Calculated properties

detailed balance with unit sticking on r2SCAN+rVV10//rev-vdW-DF2 gives AlH(CH3)I* on γ-TiAl(110) with Al termination (remark: the same calculation in rev-vdW-DF2 missed its lab check on binding energies; some starts fell apart, so it may be short-lived; the slab's lower magnetic state isn't used) a log10 of the desorption rate constant in s⁻¹ (200 °C) of -3.8, a log10 of the desorption rate constant in s⁻¹ (300 °C) of -0.1 and a log10 of the desorption rate constant in s⁻¹ (400 °C) of 2.5.
detailed balance with unit sticking on optB88-vdW//rev-vdW-DF2 gives AlCl adsorbed on Al/Sc-terminated Al3Sc(111) (remark: the same calculation in rev-vdW-DF2 missed its lab check on binding energies) a log10 of the desorption rate constant in s⁻¹ (200 °C) of -4.3, a log10 of the desorption rate constant in s⁻¹ (300 °C) of -0.8 and a log10 of the desorption rate constant in s⁻¹ (400 °C) of 1.6.
detailed balance with unit sticking on RPBE//rev-vdW-DF2 gives the CH3NH2–TiSi2(131) adsorption system (Strukturbericht C54 substrate, Si/Ti termination, Miller indices in the a < b < c setting) (remark: the same calculation in rev-vdW-DF2 missed its lab check on binding energies) a log10 of the desorption rate constant in s⁻¹ (200 °C) of 6.0, a log10 of the desorption rate constant in s⁻¹ (300 °C) of 7.7 and a log10 of the desorption rate constant in s⁻¹ (400 °C) of 8.9.
detailed balance with unit sticking on rev-vdW-DF2 gives Si2Cl6 adsorbed on Co/Si-terminated CoSi(100) (remark: this method missed its lab check on binding energies; some starts fell apart, so it may be short-lived) a log10 of the desorption rate constant in s⁻¹ (200 °C) of -0.1, a log10 of the desorption rate constant in s⁻¹ (300 °C) of 3.0 and a log10 of the desorption rate constant in s⁻¹ (400 °C) of 5.1.
detailed balance with unit sticking on optB88-vdW//rev-vdW-DF2 predicts that SiH3OC(CH3)(CHC(CH3)(O)) on Co(0001) (remark: the same calculation in rev-vdW-DF2 missed its lab check on binding energies; a lower, chelated state may have been missed; some starts fell apart, so it may be short-lived) has a log10 of the desorption rate constant in s⁻¹ (200 °C) of 6.4, a log10 of the desorption rate constant in s⁻¹ (300 °C) of 8.2 and a log10 of the desorption rate constant in s⁻¹ (400 °C) of 9.5.
detailed balance with unit sticking on optB88-vdW//rev-vdW-DF2 gives MoO2 on the Mo/Si-terminated (110) surface of tetragonal MoSi2 (remark: the same calculation in rev-vdW-DF2 missed its lab check on binding energies) a log10 of the desorption rate constant in s⁻¹ (200 °C) of -39.1, a log10 of the desorption rate constant in s⁻¹ (300 °C) of -29.1 and a log10 of the desorption rate constant in s⁻¹ (400 °C) of -22.2.
detailed balance with unit sticking on r2SCAN+rVV10//rev-vdW-DF2 predicts that cyclic C(CH2)CHCHCHCH adsorbed on the Rh(211) surface (remark: the same calculation in rev-vdW-DF2 missed its lab check on binding energies; the slab's lower magnetic state isn't used) has a log10 of the desorption rate constant in s⁻¹ (200 °C) of -25.9, a log10 of the desorption rate constant in s⁻¹ (300 °C) of -18.2 and a log10 of the desorption rate constant in s⁻¹ (400 °C) of -12.8.
detailed balance with unit sticking on rev-vdW-DF2 gives Ru(C6H6)(chd) adsorbed on Al-terminated RuAl(100) (chd: 1,3-cyclohexadiene) (remark: this method missed its lab check on binding energies) a log10 of the desorption rate constant in s⁻¹ (200 °C) of 11.1, a log10 of the desorption rate constant in s⁻¹ (300 °C) of 12.2 and a log10 of the desorption rate constant in s⁻¹ (400 °C) of 12.8.
detailed balance with unit sticking on rev-vdW-DF2 gives IrCl(CO)3 on the (111) surface of iridium (remark: this method missed its lab check on binding energies) a log10 of the desorption rate constant in s⁻¹ (200 °C) of -16.6, a log10 of the desorption rate constant in s⁻¹ (300 °C) of -10.5 and a log10 of the desorption rate constant in s⁻¹ (400 °C) of -6.3.
detailed balance with unit sticking on r2SCAN+rVV10//rev-vdW-DF2 predicts that SiCl3I on the silicon-terminated IrSi(011) surface, Miller index referred to axes b < a < c (remark: the same calculation in rev-vdW-DF2 missed its lab check on binding energies) has a log10 of the desorption rate constant in s⁻¹ (200 °C) of 9.9, a log10 of the desorption rate constant in s⁻¹ (300 °C) of 11.0 and a log10 of the desorption rate constant in s⁻¹ (400 °C) of 11.7.
detailed balance with unit sticking on optB88-vdW//rev-vdW-DF2 gives Al(C2H5)Cl2 on the Al-terminated (110) surface of Al3Ti (remark: the same calculation in rev-vdW-DF2 missed its lab check on binding energies) a log10 of the desorption rate constant in s⁻¹ (200 °C) of -1.2, a log10 of the desorption rate constant in s⁻¹ (300 °C) of 2.0 and a log10 of the desorption rate constant in s⁻¹ (400 °C) of 4.3.
detailed balance with unit sticking on rev-vdW-DF2 predicts that HCHO on Ni/Si-terminated NiSi(111) (remark: this method missed its lab check on binding energies) has a log10 of the desorption rate constant in s⁻¹ (200 °C) of -5.5, a log10 of the desorption rate constant in s⁻¹ (300 °C) of -1.5 and a log10 of the desorption rate constant in s⁻¹ (400 °C) of 1.2.
detailed balance with unit sticking on optB88-vdW//rev-vdW-DF2 gives HBr on the Si-terminated (10-12) surface of NbSi2 (remark: the same calculation in rev-vdW-DF2 missed its lab check on binding energies) a log10 of the desorption rate constant in s⁻¹ (200 °C) of 11.6, a log10 of the desorption rate constant in s⁻¹ (300 °C) of 12.0 and a log10 of the desorption rate constant in s⁻¹ (400 °C) of 12.3.
detailed balance with unit sticking on rev-vdW-DF2 gives (CH3)2NNH2 on the (110) surface of molybdenum (remark: this method missed its lab check on binding energies) a log10 of the desorption rate constant in s⁻¹ (200 °C) of -0.2, a log10 of the desorption rate constant in s⁻¹ (300 °C) of 3.0 and a log10 of the desorption rate constant in s⁻¹ (400 °C) of 5.1.
detailed balance with unit sticking on optB88-vdW//rev-vdW-DF2 gives BH2OCH(CH2N(CH3)2)(CH3)* on Cu(111) (remark: the same calculation in rev-vdW-DF2 missed its lab check on binding energies) a log10 of the desorption rate constant in s⁻¹ (200 °C) of 10.4, a log10 of the desorption rate constant in s⁻¹ (300 °C) of 11.6 and a log10 of the desorption rate constant in s⁻¹ (400 °C) of 12.4.
detailed balance with unit sticking on rev-vdW-DF2 predicts that Al(CH3CH(CH2)CH3)2(iPr-amd) adsorbed on Al/Co-terminated CoAl(110) (iPr-amd: N,N'-diisopropylacetamidinate) (remark: this method missed its lab check on binding energies) has a log10 of the desorption rate constant in s⁻¹ (200 °C) of 6.1, a log10 of the desorption rate constant in s⁻¹ (300 °C) of 8.9 and a log10 of the desorption rate constant in s⁻¹ (400 °C) of 10.8.